Crystal & Space group & System & Method & N(E) within ~0.2 eV of EF [states/eV per atom] \\
\hline
(010)-oriented TaRuSi surface & Pnma & 7.7 Å thick & HSE06 & 0.531 \\